{"formula": "amorphous phase of In-Ga-Zn-O with 5:1:3 cation stoichiometry", "case": "O atom (of a hydroxyl; neighbours Ga at 1.87 Å (which has 4 O), In at 2.18 Å (5 O); H at 0.990 Å; 0.99 Å from the defect) at interstitial H (charge +1; as a hydroxyl; nearest metals In at 2.5 Å, Ga at 2.5 Å, Zn at 2.9 Å, In at 2.9 Å and In at 3.1 Å)", "xc": "HSE06 ΔSCF on r2SCAN geometries", "remark": "a learned potential made the glass; includes a lasting rearrangement of the glass; without the cell's charged background, about 0.2 eV higher per unit of positive charge", "core-level O 1s binding-energy shift (relative to its element's mean in the defect-free film) [eV]": 1.76}
{"formula": "SiO2 on Si(111)", "case": "O atom (bonded to 2 Si at 1.62 to 1.64 Å with an angle of 153°; 1.9 Å from the defect's centre; 1.0 Å into the amorphous SiO2 from the interface) at a Si vacancy (charge -1; spin moment 1 μB; 0.9 Å into the Si from the interface) in a stack", "xc": "HSE06 ΔSCF", "remark": "atoms' shifts narrowly missed their lab check; one small model of the interface; the mean of any spin-split line; the carrier is trapped on other atoms nearby", "core-level O 1s binding-energy shift (relative to the mean line inside the amorphous SiO2 without the defect) [eV]": -1.20}
{"formula": "amorphous Al2O3 film on amorphous InGaZnO4", "case": "O atom (bonded to 3 Al at 1.81 to 1.98 Å; 4.8 Å from the defect's centre; 1.0 Å into the amorphous Al2O3 from the interface) at an O vacancy (charge 0; 2.0 Å into the amorphous Al2O3 from the interface) in a stack", "xc": "PBEsol ΔSCF on HSE06 geometries", "remark": "atoms' shifts narrowly missed their lab check; one small model of the interface; includes a wider rearrangement of the stack", "core-level O 1s binding-energy shift (relative to the mean line inside the amorphous Al2O3 without the defect) [eV]": 0.52, "initial-state part of the O 1s shift (relative to the mean line inside the amorphous Al2O3 without the defect) [eV]": 0.76, "final-state (screening) part of the O 1s shift (relative to the mean line inside the amorphous Al2O3 without the defect) [eV]": -0.24}
{"formula": "Al2O3/cation-terminated In0.5Ga0.5As(001)", "case": "O atom (bonded to 3 Al at 1.78 to 1.87 Å; 2.9 Å from the defect's centre; 2.3 Å into the amorphous Al2O3 from the interface) at a Ga dangling bond (backed by two As and one O) with added OH (charge 0; 0.2 Å into the amorphous Al2O3 from the interface) in a stack", "xc": "r2SCAN ΔSCF on HSE06 geometries", "remark": "atoms' shifts narrowly missed their lab check; one small model of the interface; the alloy is an ordered stand-in", "core-level O 1s binding-energy shift (relative to the mean line inside the amorphous Al2O3 without the defect) [eV]": -0.08}
{"formula": "monolayer WSe2 capped with amorphous HfO2", "case": "O atom (bonded to 1 H at 0.97 Å and 3 Hf at 2.10 to 2.67 Å; bonded to the added H; 2.7 Å into the amorphous HfO2 from the interface) at interstitial H (charge +1; 1.7 Å into the amorphous HfO2 from the interface) in a stack", "xc": "r2SCAN ΔSCF on HSE06+D3(BJ) geometries", "remark": "atoms' shifts narrowly missed their lab check; one small model of the interface; includes a wider rearrangement of the stack", "core-level O 1s binding-energy shift (relative to the mean line inside the amorphous HfO2 without the defect) [eV]": 1.87}
{"formula": "ZrO2(-111) (monoclinic, hydroxylated, bridging OH at 4.5 nm⁻²)", "case": "O atom (bonded to H and C, and to Zr of the surface; donating an H bond to O) of intact adsorbed BuOH, at a coverage of 0.75/nm²", "xc": "PBEsol ΔSCF on r2SCAN+rVV10 geometries", "remark": "not checked against measurements; a bond of the surface opens", "core-level O 1s binding-energy shift (relative to O bonded to H and C in gaseous BuOH) [eV]": -1.53}
{"formula": "cubic Y2O3", "sg": "Ia-3", "case": "Ge on Y's site next to interstitial O, charge +1, on the Y site with 6 O at 2.25 to 2.33 Å, atom: O with 1 O at 1.48 Å, 1 Ge at 1.92 Å and 2 Y at 2.48 to 2.69 Å, part of the defect", "xc": "r2SCAN ΔSCF", "remark": "such values missed their lab check", "core-level O 1s binding-energy shift (relative to the perfect crystal) [eV]": 3.44, "initial-state part of the O 1s shift (relative to the perfect crystal) [eV]": 3.40, "final-state (screening) part of the O 1s shift (relative to the perfect crystal) [eV]": 0.04}
{"formula": "ordered Hf0.5Zr0.5O2", "sg": "Pc, monoclinic", "case": "complex of yttrium replacing hafnium and hydrogen in an interstitial position, polar orthorhombic phase, Hf and Zr in alternate (001) planes, charge 0, atom: O with 1 H at 0.98 Å, 1 Hf at 2.13 Å, 1 Zr at 2.31 Å and 1 Y at 2.34 Å, 1.0 Å from the defect", "xc": "PBEsol ΔSCF on r2SCAN geometries", "remark": "such values missed their lab check", "core-level O 1s binding-energy shift (relative to the same site in the perfect crystal) [eV]": 2.09, "core-level O 1s binding-energy shift (relative to the mean over O's sites in the perfect crystal) [eV]": 1.86}
{"formula": "SiO2 on the polar faces of Al0.25Ga0.75N", "case": "O atom (bonded to 1 Si at 1.60 Å and 1 Ga at 1.81 Å with an angle of 120°; 3.1 Å from the defect's centre; 1.0 Å into the amorphous SiO2 from the interface at the metal face (0001) of Al0.25Ga0.75N) at a Ga dangling bond (backed by three N) (charge -1; 0.2 Å into the Al0.25Ga0.75N from the interface at the metal face (0001) of Al0.25Ga0.75N) in a stack", "xc": "PBEsol ΔSCF on HSE06 geometries", "remark": "atoms' shifts narrowly missed their lab check; one small model of the interface", "core-level O 1s binding-energy shift (relative to the mean line inside the amorphous SiO2 without the defect) [eV]": -2.11, "initial-state part of the O 1s shift (relative to the mean line inside the amorphous SiO2 without the defect) [eV]": -1.14, "final-state (screening) part of the O 1s shift (relative to the mean line inside the amorphous SiO2 without the defect) [eV]": -0.97}
{"formula": "bare (110) face of RuAl", "case": "O atom (bonded to C, and to Ru of the surface; one of 2 alike) of intact adsorbed dicobalt hexacarbonyl tert-butylacetylene, at a coverage of 1.00/nm²", "xc": "RPBE ΔSCF on r2SCAN+rVV10 geometries", "remark": "not checked against measurements; partly dissociated, with a bond stretched by over 18%; at best metastable, as a reacted form is lower", "core-level O 1s binding-energy shift (relative to O bonded to C in gaseous CCTBA, after adding the adsorbate-free surface's work function) [eV]": -3.92}
{"formula": "amorphous Al2O3 film on amorphous SiO2", "case": "O atom (bonded to 3 Al at 1.71 to 1.84 Å; 2.3 Å from the defect's centre; 2.8 Å into the amorphous Al2O3 from the interface) at an O vacancy (charge +2; 2.6 Å into the amorphous Al2O3 from the interface) in a stack", "xc": "PBEsol ΔSCF on HSE06 geometries", "remark": "atoms' shifts narrowly missed their lab check; one small model of the interface; not converged with the cell's size", "core-level O 1s binding-energy shift (relative to the mean line inside the amorphous Al2O3 without the defect) [eV]": 2.66, "initial-state part of the O 1s shift (relative to the mean line inside the amorphous Al2O3 without the defect) [eV]": 2.74}
{"formula": "amorphous phase of In-Ga-Zn-O with 3:1:1 cation stoichiometry", "case": "O atom (of a hydroxyl; neighbours Zn at 2.01 Å (which has 4 O), In at 2.12 Å (4 O), Zn at 2.18 Å (5 O); H at 1.013 Å; 1.01 Å from the defect) at interstitial H (charge -1; as a hydroxyl; nearest metals In at 2.3 Å, Zn at 2.3 Å, Zn at 2.6 Å, In at 2.7 Å and In at 2.8 Å)", "xc": "HSE06 ΔSCF on r2SCAN geometries", "remark": "a learned potential made the glass; it may ionize in a larger cell; metals trap two of the electrons, and in HSE06 such forms are almost never as stable as charge +1; without the cell's charged background, about 0.2 eV higher per unit of positive charge", "core-level O 1s binding-energy shift (relative to its element's mean in the defect-free film) [eV]": 1.51}
{"formula": "amorphous SiO2 capacitor with TiN(001) electrodes and 1.7 excess O atoms per nm²", "case": "O atom (bonded to 1 Si at 1.61 Å and 1 Ti at 1.89 Å with an angle of 116°; 4.2 Å from the defect's centre; 1.9 Å into the amorphous SiO2 from the electrode's outer plane) at La on Si's site (2.9 Å into the amorphous SiO2 from the electrode's outer plane) in a stack", "xc": "r2SCAN ΔSCF", "remark": "atoms' shifts narrowly missed their lab check; one small model of the interface; atoms move off their sites", "core-level O 1s binding-energy shift (relative to the same atom without the defect) [eV]": -2.70}
{"formula": "cubic boron nitride", "case": "complex of magnesium replacing boron and oxygen replacing nitrogen, charge 0, atom: O with 3 B at 1.58 Å and 1 Mg at 1.81 Å, part of the defect", "xc": "r2SCAN ΔSCF", "remark": "such values missed their lab check", "core-level O 1s binding-energy shift (relative to O on N's site at charge +1) [eV]": -0.94, "initial-state part of the O 1s shift (relative to O on N's site at charge +1) [eV]": -1.42, "final-state (screening) part of the O 1s shift (relative to O on N's site at charge +1) [eV]": 0.48}
{"formula": "amorphous phase of In-Ga-Zn-O with 2:1:3 cation stoichiometry", "case": "O atom (neighbours Zn at 1.98 Å (which has 4 O), In at 2.08 Å (5 O), Zn at 2.28 Å (5 O), In at 2.30 Å (5 O); 2.66 Å from the defect) at interstitial H (charge -1; as H on metal; nearest metals Zn at 1.6 Å, In at 1.9 Å, In at 3.1 Å, In at 3.3 Å and Zn at 3.5 Å)", "xc": "HSE06 ΔSCF on r2SCAN geometries", "remark": "not checked against measurements; a learned potential made the glass; usually not the lowest form at this charge; without the cell's charged background, about 0.2 eV higher per unit of positive charge", "core-level O 1s binding-energy shift (relative to its element's mean in the defect-free film) [eV]": -0.57}
{"formula": "amorphous phase of In-Ga-Zn-O with 5:1:6 cation stoichiometry", "case": "O atom (neighbours Zn at 2.03 Å (which has 5 O), In at 2.06 Å (5 O), In at 2.14 Å (5 O), In at 2.34 Å (6 O)), defect-free quenched configuration #5", "xc": "HSE06 ΔSCF on r2SCAN geometries", "remark": "not checked against measurements; a learned potential made the glass", "core-level O 1s binding-energy shift (relative to its element's mean in the defect-free film) [eV]": 0.06}
{"formula": "Ir(111) slab with a p(2×2) array of O adatoms in threefold fcc positions (¼ monolayer)", "case": "O atom (in Cl3MoO; bonded to Mo, and to Ir of the surface) of reacted MoOCl4 (split into Cl3MoO (on Ir and O) and Cl (on Ir)), at a coverage of 0.98/nm²", "xc": "r2SCAN ΔSCF on r2SCAN+rVV10 geometries", "remark": "not checked against measurements; other products may be lower", "core-level O 1s binding-energy shift (relative to O bonded to Mo in gaseous MoOCl4, after adding the adsorbate-free surface's work function) [eV]": -3.09, "initial-state part of the O 1s shift (relative to O bonded to Mo in gaseous MoOCl4, after adding the adsorbate-free surface's work function) [eV]": -0.37, "final-state (screening) part of the O 1s shift (relative to O bonded to Mo in gaseous MoOCl4, after adding the adsorbate-free surface's work function) [eV]": -2.72}
{"formula": "orthorhombic-phase (100) Hf0.5Zr0.5O2 on top of a-SiO2", "case": "O atom (bonded to 2 Si at 1.70 to 1.75 Å, 1 Zr at 2.33 Å and 1 Hf at 2.59 Å; 2.3 Å from the defect's centre; 0.2 Å into the amorphous SiO2 from the interface) at an O vacancy (charge 0; 0.4 Å into the orthorhombic Hf0.5Zr0.5O2 from the interface) in a stack", "xc": "r2SCAN ΔSCF on HSE06 geometries", "remark": "atoms' shifts narrowly missed their lab check; one small model of the interface; the alloy is an ordered stand-in", "core-level O 1s binding-energy shift (relative to the same atom without the defect) [eV]": -0.47}
{"formula": "amorphous phase of In-Ga-Zn-O with 4:1:1 cation stoichiometry", "case": "O atom (of those within 4 Å) whose 1s level changes most at an O vacancy holding two H (charge 0)", "xc": "r2SCAN ΔSCF", "remark": "not checked against measurements; a learned potential made the glass; some sites include a lasting rearrangement of the glass", "core-level O 1s binding-energy shift (relative to its element's mean in the defect-free film, mean over 7 sites) [eV]": 0.15, "core-level O 1s binding-energy shift (relative to its element's mean in the defect-free film, lowest of 7 sites) [eV]": -0.20, "core-level O 1s binding-energy shift (relative to its element's mean in the defect-free film, highest of 7 sites) [eV]": 0.76, "scatter (1σ) of the core-level O 1s binding-energy shift (over 7 sites) [eV]": 0.32}
{"formula": "In-Zn-O in the amorphous phase (In:Zn at. ratio 2:1)", "case": "O atom (neighbours In at 2.15 Å (which has 6 O), In at 2.17 Å (5 O), In at 2.28 Å (6 O), In at 2.37 Å (5 O); 2.5 Å from the defect) at an O vacancy (charge +2; the missing O was bonded to 3 In; nearest metals In at 2.3 Å, In at 2.7 Å, In at 2.8 Å, Zn at 2.9 Å and Zn at 3.0 Å)", "xc": "r2SCAN ΔSCF", "remark": "not checked against measurements; a learned potential made the glass; includes a lasting rearrangement of the glass; without the cell's charged background, about 0.2 eV higher per unit of positive charge", "core-level O 1s binding-energy shift (relative to its element's mean in the defect-free film) [eV]": -0.08}
{"formula": "In-Ga-O in the amorphous phase (In:Ga at. ratio 1:5)", "case": "O atom (of a hydroxyl; neighbours Ga at 1.84 Å (which has 4 O), Ga at 1.95 Å (4 O); H at 1.002 Å; 1.0 Å from the defect) at an O vacancy holding two H (charge +2; as one H on metal and a hydroxyl; the missing O was bonded to 3 Ga; nearest metals Ga at 1.8 Å, Ga at 2.1 Å, Ga at 2.1 Å, Ga at 3.1 Å and Ga at 3.6 Å)", "xc": "LAK ΔSCF on r2SCAN geometries", "remark": "a learned potential made the glass; without the cell's charged background, about 0.2 eV higher per unit of positive charge", "core-level O 1s binding-energy shift (relative to its element's mean in the defect-free film) [eV]": 1.60}
{"formula": "amorphous In-Zn oxide (In:Zn = 5:1)", "case": "O atom (of a hydroxyl; neighbours In at 2.13 Å (which has 6 O), In at 2.29 Å (5 O), In at 2.36 Å (6 O); H at 0.968 Å; 0.97 Å from the defect) at interstitial H (charge +1; as a hydroxyl; nearest metals In at 2.5 Å, In at 2.6 Å, In at 2.7 Å, In at 2.8 Å and In at 3.2 Å)", "xc": "r2SCAN ΔSCF", "remark": "a learned potential made the glass; without the cell's charged background, about 0.2 eV higher per unit of positive charge", "core-level O 1s binding-energy shift (relative to its element's mean in the defect-free film) [eV]": 1.53}
{"formula": "In-Zn-O in the amorphous phase (In:Zn at. ratio 1:2)", "case": "O atom (neighbours Zn at 2.02 Å (which has 4 O), In at 2.14 Å (6 O), In at 2.18 Å (6 O)), defect-free quenched configuration #5", "xc": "r2SCAN ΔSCF", "remark": "not checked against measurements; a learned potential made the glass", "core-level O 1s binding-energy shift (relative to its element's mean in the defect-free film) [eV]": -0.01}
{"formula": "amorphous phase of In-Ga-Zn-O with 2:1:2 cation stoichiometry", "case": "O atom (neighbours Ga at 1.90 Å (which has 4 O), Zn at 2.02 Å (4 O), In at 2.13 Å (5 O), In at 2.32 Å (5 O); 1.67 Å from the defect) at an O vacancy (charge +2; the missing O was bonded to 2 In, 1 Ga and 1 Zn; nearest metals Ga at 1.6 Å, Zn at 2.1 Å, In at 2.6 Å, In at 2.8 Å and Zn at 3.4 Å)", "xc": "HSE06 ΔSCF on r2SCAN geometries", "remark": "not checked against measurements; a learned potential made the glass; without the cell's charged background, about 0.2 eV higher per unit of positive charge", "core-level O 1s binding-energy shift (relative to its element's mean in the defect-free film) [eV]": 0.48}